Computed values

Within a mean-field microkinetic model on optB88-vdW//rev-vdW-DF2 (worse than guessing on published processes), thermal ALD of CoSi2 on Co/Si-terminated CoSi2(110) from Co(iPr-amd)2, then SiCl4, then H2 (doses: 10 Pa for 2 s then 100 Pa for 10 s then 100 Pa for 10 s, with 5 s purges, iPr-amd: N,N'-diisopropylacetamidinate) (remark: this model missed its lab check; the precursor already loosens a ligand as it lands; the model has no sink for the precursor's carbon, so any that stays limits growth; some by-products' volatility is assumed; no growth of CoSi2, with solid Si3N4 favoured; that may be false, as this functional puts deposition too far uphill) is found to have a net Co loading per cycle at T = 100 °C of 0.00 atoms/nm², a net Si loading per cycle at T = 100 °C of 0.00 atoms/nm², a net Co loading per cycle at T = 300 °C of 0.0099 atoms/nm² and a net Si loading per cycle at T = 300 °C of 0.020 atoms/nm².